{"formula": "Mg2SnGeN4", "sg": "Pmn21", "case": "Al on Mg's site, in equilibrium with the phases into which the crystal would decompose", "xc": "r2SCAN with HSE06 band edges", "formation energy with the Fermi level at midgap [eV]": -0.05}
{"formula": "alpha-Al2O3", "sg": "R-3c", "case": "Cl on O's site next to Ga on Al's site", "xc": "HSE06 hybrid DFT", "metastable charge-state transition level (+/0) referenced to the VBM [eV]": 6.81, "metastable charge-state transition level (+/0) under the CBM [eV]": 1.30, "metastable charge-state transition level (0/-) referenced to the VBM [eV]": 6.42, "metastable charge-state transition level (0/-) under the CBM [eV]": 1.69}
{"formula": "YMgAlSe4", "sg": "Imma", "case": "Y on Mg's site", "xc": "HSE06 hybrid DFT", "charge-state transition level (+/0) referenced to the VBM [eV]": 1.37, "charge-state transition level (+/0) under the CBM [eV]": 0.02}
{"formula": "rhombohedral Bi2Sn3Te6", "sg": "No. 166", "case": "(0001) facet, outermost layer Te, subsurface Bi, from the bulk band edges", "xc": "HSE06 hybrid DFT", "conduction band minimum below the vacuum level [eV]": 4.18}
{"formula": "monoclinic ordered AgInTe1.5S0.5", "sg": "No. 5", "case": "(001) facet, outermost layer Ag, subsurface Te, from the bulk band edges", "xc": "r2SCAN+rVV10", "conduction band minimum below the vacuum level [eV]": 4.61}
{"formula": "Zn4InGaO7", "sg": "P63/mmc", "case": "neutral Ga vacancy, Ga-rich", "xc": "r2SCAN meta-GGA", "defect formation energy [eV]": 8.69}
{"formula": "monoclinic Cu2HfSe3", "sg": "No. 12", "case": "native copper interstitial (Cu_i)", "xc": "HSE06 hybrid DFT", "charge-state transition level (+/0) referenced to the VBM [eV]": 1.21, "charge-state transition level (+/0) under the CBM [eV]": 0.06}
{"formula": "monoclinic V2WO8", "sg": "No. 8", "case": "nitrogen on the oxygen site (N_O), site 2a: 0.9 0 0.11", "xc": "r2SCAN with HSE06 band edges", "PL FWHM (300 K, hole capture, initial charge -1) [eV]": 0.60}
{"formula": "monoclinic bismuth orthoborate", "sg": "No. 14", "case": "chlorine on the oxygen site (Cl_O), 4e site, x = 0.17, y = 0.62, z = 0.47, in the growth limit that most favours the defect", "xc": "r2SCAN with HSE06 band edges", "remark": "further charges may be stable", "formation energy E_f of the defect with charge +1 for a Fermi level at the top of the valence band [eV]": 0.72}
{"formula": "cubic Ni2Sc2O7", "sg": "No. 227", "case": "(100) facet, outermost layer half a plane of Ni2Sc2, subsurface O", "xc": "r2SCAN+U", "surface energy [J m⁻²]": 2.72}
{"formula": "monoclinic GaAl2P3", "sg": "No. 9", "case": "phosphorus-site vacancy (V_P), site 4a: 0.37 0.42 0.13", "xc": "DD-RSH-CAM", "remark": "further charges may be stable", "charge-state transition level (3+/+) referenced to the VBM [eV]": 0.46, "charge-state transition level (3+/+) under the CBM [eV]": 1.98, "charge-state transition level (+/-) referenced to the VBM [eV]": 1.55, "charge-state transition level (+/-) under the CBM [eV]": 0.89}
{"formula": "trigonal barium cadmium tantalate", "sg": "No. 164", "case": "tantalum on the cadmium site (Ta_Cd), growth conditions most conducive to defect formation", "xc": "r2SCAN with HSE06 band edges", "remark": "further charges may be stable", "formation energy E_f of the defect with charge +3 for a Fermi level at the top of the valence band [eV]": -9.73, "formation energy E_f of the defect with charge +2 for a Fermi level at the top of the valence band [eV]": -5.34, "formation energy E_f of the defect with charge +1 for a Fermi level at the top of the valence band [eV]": -0.61, "formation energy E_f of the defect with charge 0 for a Fermi level at the top of the valence band [eV]": 3.86}